Within DFT (r2SCAN), Ti₅NiCd₂ (P4mm) is found to have a net magnetic moment μ of 0.0 μB per atom. Within DFT (r2SCAN), the (101) surface plane of MnP-type nickel germanide (spin-paired calculation) is found to have a vacuum work function of 4.9 eV.